We ran r²SCAN on Ho5Pd2In4 [Pbam] (remark: 4f levels left out) and found that its theoretical bandgap energy is 0.00 eV.

When Ni₁₂Al₃As [P4/mmm] is calculated with r²SCAN, the Ni–Al nearest-neighbor distance is 2.48 angstrom, the Ni–As nearest-neighbor distance is 2.49 angstrom and the shortest Ni–Ni bond length is 2.49 angstrom.

We ran HSE on Ca₂MnNbO₆ [P2₁/m] and found that its highest Mn on-site moment magnitude within atom-centered spheres is 3.37 μB.

We ran r²SCAN on EuThSi₂O₇ [C2] and found that its magnitude of the Eu spin magnetic moment with spin-orbit coupling is 6.68 μB and its total spin mag. moment incl. SO coupling is 6.98 μB per formula unit.